DFT results

Within HSE, SnSi₂Ge₃C₂ (Pmm2, no. 25) is found to have a computed Eg of 0.00 eV.
A neutral Ni antisite on the Sb site (Ni(Sb)) (site 2 of 3) in Nb₃Ni₅Sb₅ (C2, no. 5) (26-atom cell, from the pure elements) was studied in GGA-PBEsol, where its formation enthalpy equals 3.64 eV.
Within r2SCAN+D3(BJ), a neutral Pt vacancy defect (v(Pt)) (site 1 of 5) in Pt₅SSe₈Te (P3m1, no. 156) (45-atom cell, from the pure elements) is found to have a formation enthalpy of 3.17 eV.
Within r²SCAN, a neutral Zn vacancy defect (v(Zn)) (site 3 of 3) in KNaZn₃O₄ (Cm, no. 8) (27-atom cell, from the pure elements) is found to have a formation enthalpy of 5.23 eV.
An atomically thin sheet of HPbOI (C2/m, no. 12) (2 layers) was studied in HSE, where its electron affinity χ equals 3.28 eV.
Within HSE, the (010) surface of Cu2GeO3 (Cc) (15.9 Å film) (remark: doubtful: the cells may differ in a second way, such as a distortion that only some of them made, so their differences needn't come from the stated change) is found to have a film thickness measured between the outermost atomic centers of 14.48 Å.
Within PET-OMat-S (machine-learned potential), FeCo5B2 (P21) is found to have a VRH shear modulus G of 92.06 GPa, a VRH Young's modulus of 242.0 GPa, a maximum phonon frequency at Γ (simulation cell) of 619.4 cm-1, an energy relative to the composition-weighted average of Fe₃B and Co₃B in their Pnma forms of -6.490 meV/atom, a Hill-averaged Poisson ratio of 0.314 and a longitudinal sound speed in the polycrystalline material of 6.444 km s⁻¹.
BaSrAu₄ (P6/mmm, no. 191) was studied in GGA-PBEsol, where its N(E) within ~0.2 eV of EF equals 0.332 states/eV per atom, its VRH shear modulus G equals 20.28 GPa, its VRH Young's modulus equals 54.50 GPa, its c11 equals 114.2 GPa, its c12 equals 83.03 GPa and its c13 equals 34.18 GPa.